DFT results

CdPI [Cmcm, orthorhombic] was studied in rVV10, where its K_0 equals 26 GPa.